[LAK] SnBiPd₂ [#187]: density of states at the Fermi level = 0.391 states/eV per atom, mean Fermi velocity = 8.368 10⁵ m/s